HSE06 predicts that a hydrogen–gallium defect pair (H(i)–Ga(Al)) in sapphire (Al2O3) (net spin 1 μB at charge -2 and 0 μB at charge -3, in a metastable form at charge -2) (remark: it has rearranged away from the named sites; the pair isn't bound at some charges; such values missed their lab check) has a Franck–Condon energy EFC in final charge state -2, from the ground-state geometry of initial charge state -3 of 1.81 eV, a Huang–Rhys factor on the q = -2 potential energy surface, starting from the q = -3 structure of 31, a 1D effective phonon energy ħΩ, charge -2, -2/-3 CCD of 52 meV, a Franck–Condon energy EFC in final charge state -3, from the ground-state geometry of initial charge state -2 of 1.73 eV, a Huang–Rhys factor on the q = -3 potential energy surface, starting from the q = -2 structure of 26 and a 1D effective phonon energy ħΩ, charge -3, -2/-3 CCD of 59 meV.

r²SCAN+rVV10//rev-vdW-DF2 gives N2H4* dissociation to NH2NH* + H* on CO/Rh(111) with 9.9 CO species/nm² (1.01 nm² cell) (remark: not checked against measurements; the slab's lower magnetic state isn't used) a ΔEr (each adsorbed species calculated separately) of 0.29 eV.

r²SCAN ΔSCF on r²SCAN+rVV10 geometries predicts that an O atom (bonded to O, and to Ti of the surface; one of 2 alike) of intact adsorbed O2 on TiN(111), with a full layer of NH in the places of the next N (coverage 1.08 per nm²) (remark: its lab check passed, but had no case like this; an idealized termination; a bond of the surface opens) has an O 1s core-level binding energy relative to EF (calibrated against one experimental peak) of 531.09 eV.

RPBE//r²SCAN+rVV10 predicts that the reaction Al(CH3)3(g) + NH2* → NH(Al(CH3)2)* + CH4(g) (exchange with a surface group; the two bonds swap partners) at a surface Al atom on otherwise bare AlN(10-10) (a neighbouring N bears H, 1.23 nm² cell) (remark: not checked against measurements) has a precursor-state adsorption energy before reaction (negative = bound) of -1.15 eV, an E_rxn (separated products vs. separated reactants) of -1.75 eV, a reaction energy from separated reactants to adsorbed products, before desorption of -1.61 eV and a ΔE_des of the gaseous product of -0.14 eV.